At the HSE12s level, ordered ScSbSe$_{1.5}$Te$_{1.5}$ (Pm) (remark: doubtful: the cells may differ in a second way, such as a distortion that only some of them made, so their differences needn't come from the stated change) shows a calculated smallest direct gap of 0.773 eV. According to GW (G0W0 from r²SCAN), Na2H4InO4Cl (P4/nmm) has a calculated smallest direct gap of 6.422 eV. At the TPSSh level, BTe3O3F15 (P63/m) (-3% biaxial strain in the (0001) plane) shows a calculated smallest direct gap of 5.838 eV. At the PBEsol level, lakargiite (CaZrO$_{3}$) (+0.8% uniaxial strain along [010]) shows a calculated smallest direct gap of 4.024 eV.